## monoclinic NbTaVC3 (space group C2)
DFT (LDA) results
density of states within about 0.4 eV of the Fermi energy: 0.464 states/eV per atom